First-principles data

TiVTe4, sheet by GGA-PBEsol → magnetization M 0.19 μB/atom
MnNbC in Pnc2, no. 30, +3.6% axial strain along [001] at fixed cross-section by r²SCAN → magnetization M 0.72 μB/atom
Fe2Co3Pd3 in P4mm, on the lattice of Fe2Co3Ni3 by MS2 → magnetization M 1.44 μB/atom
CrTiTe2 in P-3m1, no. 164 by r²SCAN → magnetization M 1.23 μB/atom
fcc cobalt by WC → magnetization M 1.61 μB/atom [expt.: saturation moment per atom = 1.8 μB (fcc)]
Fe4BaKAs4 in C2/m, no. 12 by SCAN → magnetization M 0.81 μB/atom
MnB4 (manganese tetraboride) in Immm, no. 71, AFM, alternating (001) planes by LDA → magnetization M 0.00 μB/atom
Ni2Fe2Mn in I4mm, no. 107, +2% axial strain along [001] at fixed cross-section by GGA-PBE (remark: doubtful) → magnetization M 0.69 μB/atom